First-principles data

OsAl (Pm3̄m), neutral osmium monovacancy (V_Os); optB86b-vdW on r2SCAN geometries (remark: not checked against measurements); formation energy referenced to bulk Os 1.36 eV
C interstitial near the Al₂O₃/4H-SiC(0001) interface, 4.4 Å into the amorphous Al2O3 from interface 2, the C face, (000-1), of 4H-SiC against Al2O3, bonded to 1 Al + 2 O at charge +2, bonded to 3 Al + 1 O at charge -2, Fermi level at the VBM of 4H-SiC, against graphite; DFT-r2SCAN (remark: one site in one model; includes a wider rearrangement of the stack; not checked against measurements); E_f (q = +2) 2.36 eV; E_f (q = 0) 4.43 eV; E_f (q = -1) 5.72 eV
O vacancy capturing one H in amorphous In-Sn-O (In:Sn = 1:1), average over sites, Fermi energy at the conduction band bottom, with respect to ½O₂ and ½H₂; HSE06 (relaxed in HSE06) (remark: a learned potential made the glass; not checked against measurements); E_f (q = +1) 2.69 eV
Al(CH₃)₂ClF* on Al/Ru-terminated RuAl(110); optB88-vdW//rev-vdW-DF2 (remark: the same calculation in rev-vdW-DF2 missed its lab check; an adsorbate has partly split); formation energy relative to Al(s), CH₄(g), HCl(g), HF(g) and H₂(g) -3.07 eV